crystal & theory & remark & Allen-Feldman thermal conductivity at 300 K [W/m·K] & thermal diffusivity at 300 K [mm²/s] \\
\hline
aluminum zirconium oxide glass (Zr/(Al+Zr) = 0.39) & r²SCAN+rVV10 & a learned potential made the glass; this method failed its lab check; its conductivities tend to be low & 1.18 & 0.471 \\
hafnium silicon strontium oxide glass (Si/(Hf+Si+Sr) = 0.32, Sr/(Hf+Si+Sr) = 0.16) & r²SCAN+rVV10 & a learned potential made the glass; this method failed its lab check; its conductivities tend to be low & 0.575 & 0.270 \\
tantalum zirconium aluminum silicon oxide glass (Zr/(Ta+Zr+Al+Si) = 0.18, Al/(Ta+Zr+Al+Si) = 0.06, Si/(Ta+Zr+Al+Si) = 0.05) & r²SCAN+rVV10 & a learned potential made the glass; this method failed its lab check; its conductivities tend to be low & 0.708 & 0.320 \\
hafnium aluminum oxide glass (Al/(Hf+Al) = 0.24) & r²SCAN+rVV10 & a learned potential made the glass; this method failed its lab check; its conductivities tend to be low & 0.828 & 0.328 \\
amorphous Hf94Y6 oxide & r²SCAN+rVV10 & a learned potential made the glass; this method failed its lab check; its conductivities tend to be low & 0.839 & 0.330 \\
amorphous As49Te30Se21 & r²SCAN+rVV10 & a learned potential made the glass; this method failed its lab check; its conductivities tend to be low & 0.130 & 0.100 \\
amorphous Hf50Y39Si11 oxynitride with 13% N & r²SCAN+rVV10 & a learned potential made the glass; this method failed its lab check; its conductivities tend to be low & 0.784 & 0.329 \\
Ga–Sb–Te glass (26 at.% Ga, 20 at.% Sb and 54 at.% Te) & r²SCAN+rVV10 & a learned potential made the glass; this method failed its lab check; its conductivities tend to be low & 0.147 & 0.122 \\
tantalum titanium hafnium oxide glass (Ti/(Ta+Ti+Hf) = 0.14, Hf/(Ta+Ti+Hf) = 0.11) & r²SCAN+rVV10 & a learned potential made the glass; this method failed its lab check; its conductivities tend to be low & 0.730 & 0.315 \\
Ge–Sb–Te glass (8 at.% Ge, 9 at.% Sb and 83 at.% Te) & r²SCAN+rVV10 & a learned potential made the glass; this method failed its lab check; its conductivities tend to be low & 0.143 & 0.127 \\
AlBaHfLaON glass (21.5 at.% Al, 10.3 at.% Ba, 7.7 at.% Hf, 3.4 at.% La, 44.4 at.% O and 12.5 at.% N) & r²SCAN+rVV10 & a learned potential made the glass; this method failed its lab check; its conductivities tend to be low & 0.614 & 0.303 \\
Ge–As–Te glass (9 at.% Ge, 47 at.% As and 44 at.% Te) & r²SCAN+rVV10 & a learned potential made the glass; this method failed its lab check; its conductivities tend to be low & 0.135 & 0.105 \\
Sb–Te glass (23 at.% Sb and 77 at.% Te) & r²SCAN+rVV10 & a learned potential made the glass; this method failed its lab check; its conductivities tend to be low & 0.161 & 0.141 \\
Si–S glass (42 at.% Si and 58 at.% S) & r²SCAN+rVV10 & a learned potential made the glass; this method failed its lab check; its conductivities tend to be low & 0.273 & 0.227 \\
Si–Sb–Te glass (13 at.% Si, 32 at.% Sb and 55 at.% Te) & r²SCAN+rVV10 & a learned potential made the glass; this method failed its lab check; its conductivities tend to be low & 0.132 & 0.118 \\
gallium tin zinc zirconium oxide glass (Sn/(Ga+Sn+Zn+Zr) = 0.23, Zn/(Ga+Sn+Zn+Zr) = 0.18, Zr/(Ga+Sn+Zn+Zr) = 0.09) & r²SCAN+rVV10 & a learned potential made the glass; this method failed its lab check; its conductivities tend to be low & 0.856 & 0.335 \\